Q: What does ωB97M-V//PBE0-D3(BJ) give for the gas-phase reaction TiCp(OtBu)3 → TiCp(OH)(OtBu)2 + Me2C=CH2 (remark: not checked against measurements)?
A: The enthalpy of reaction at 298 K is 76.4 kJ/mol, the ΔGr at 298 K and 1 bar is 19 kJ/mol, the ΔGr at 500 K and 1 bar is -23 kJ/mol and the ΔGr at 700 K and 1 bar is -65 kJ/mol.

Task: estimate the r²SCAN+rVV10 result for a shorted capacitor of tetragonal (P4mm) BaTiO3 (001) between Pt(001) electrodes (17 cation planes thick, ending in TiO2, at -2% biaxial strain, fcc Pt strained to fit the film, abrupt single-domain model) (remark: this method missed its lab check; sensitive to the k-mesh; carriers spilled into the film in r2SCAN+rVV10, so barriers and fields reflect a pinned band edge, not the interface; includes any change in the interface's bonding).
Answer: n-type SBH difference between polarization states (away from minus toward the electrode) 0.78 eV, electron barrier change ΔΦn upon switching, scaled to the thick-film limit (polarization away from the electrode minus toward it) 0.92 eV and λ_eff of the electrode/film interface 0.090 Å

Task: estimate the transition-state theory on HSE06-D3(BJ)//r²SCAN+rVV10 result for the reaction O-Si(SiCl3)Cl2* + H2O → O-Si(SiCl3)Cl(OH)* + HCl (co-reactant's ligand exchange; following O-H* + Si2Cl6 → O-Si(SiCl3)Cl2* + HCl; the grafted Si is bonded to one O of the surface; SiCl3 = trichlorosilyl) on amorphous SiO2 with 4.1 OH per nm² (1.45 nm² cell) (remark: r2SCAN+rVV10 missed its lab check on barriers; a higher saddle may lie on the way; one patch of a glass that a learned potential made).
Answer: log10 of the rate coefficient in s⁻¹ for crossing the barrier out of the adsorbed state at 300 °C 6.3 and log10 of the rate coefficient in s⁻¹ for crossing the barrier out of the adsorbed state at 400 °C 7.0

Q: What does r²SCAN give for O_i in a-InGaZnO4 (quench rate 3 K/ps) (at a site where it rests at charge 0 as a peroxide ion, with O bonded to Ga at 1.98 Å, In at 2.39 Å, In at 2.48 Å, and O bonded to Zn at 2.09 Å, Zn at 2.12 Å, Ga at 2.13 Å, Fermi level at the conduction band minimum, against ½O2) (remark: a learned potential made the glass; not checked against measurements, and a related check on crystals missed; one site in one model)?
A: The ΔEf (charge 0) is 0.66 eV.

Task: estimate the r²SCAN result for 1/2[1-10](111) slip in lead sulfide (PbS) [Fm-3m] (remark: not checked against measurements; the crystal is soft or unstable, so it depends on the cell's height).
Answer: unstable stacking fault energy γ_usf with in-plane relaxation also allowed 324 mJ/m² and normalised shear displacement at the peak of the γ-line, relaxed laterally and along the normal 0.38

Q: What does ωB97X-D3(BJ) give for gaseous WHF5⁻ (doublet, anion of: pentafluorohydridotungsten)?
A: The W–H distance is 1.755 Å, the shortest center-to-ligand W-F distance is 1.861 Å, the longest center-to-ligand W–F distance is 1.974 Å, the narrowest F–W–F angle is 89 degrees, the largest F–W–F bond angle is 177 degrees and the smallest fluorine–tungsten–hydrogen angle is 86 degrees.

Q: What does r²SCAN+rVV10 give for the reaction [C5H14NSi]* + AlCl3 → Cl* + [C5H14NSi]AlCl2* at a full inhibitor layer of (dimethylamino)trimethylsilane (bound by SiMe3(NMe2) → SiC5H14N* + ½ H2; 2.0 per nm²) on bare W(110) slab (simulation cell cross-section 1.48 nm²) (remark: not checked against measurements; a higher saddle may lie on the way; from a constrained structure, not a true saddle)?
A: The transition-state energy referenced to the reactants at infinite separation is 0.29 eV and the activation barrier from the adsorbed state is 1.69 eV.

Task: estimate the r²SCAN result for Li migration by the vacancy mechanism in NiSi [Pnma] (on Si's site, paired with a vacancy of Si, axes b < a < c) (remark: this method missed its lab check).
Answer: activation energy of diffusion at a fixed vacancy concentration 1.29 eV

Task: estimate the r²SCAN result for an O atom (bonded to 4 Hf at 2.09 to 2.24 Å; 4.1 Å into the monoclinic HfO2(001) from the electrode's outer plane) in a stack of m-phase HfO2(001) film between TiN(111) contacts (remark: one small model of the interface).
Answer: Bader atomic charge QB(O) in the electronic ground state -1.38 e and change in the atom's electron count on creating its core hole, for bands within about 1 eV of the Fermi level 0.00

Q: What does r²SCAN give for the Ga-H pair (Ga_Al–H_i) in wurtzite aluminum nitride [P63mc] (charge state +1)?
A: The net Bader charge of one aluminum atom located 5.1 Å from the centre of the defect is 2.41 e.

Q: What does rev-vdW-DF2 give for the MoCl4/Mo(110) adsorption system (remark: this method missed its lab check on binding energies; some starts fell apart, so it may be short-lived)?
A: The harmonic ΔG_ads at 200 °C, 10 Pa is -4.30 eV, the harmonic ΔG_ads at 300 °C, 10 Pa is -4.01 eV and the harmonic ΔG_ads at 400 °C, 10 Pa is -3.73 eV.

Task: estimate the r²SCAN+rVV10 result for wurtzite ZnO with 41.7% Be on the cation sublattice (zero stress, one Zn28Be20O48 special quasirandom structure (SQS), single-domain).
Answer: e33^clamped-ion -0.63 C m⁻², internal-strain contribution to the piezoelectric constant e33 1.49 C m⁻² and frozen-ion elastic constant C33 387 GPa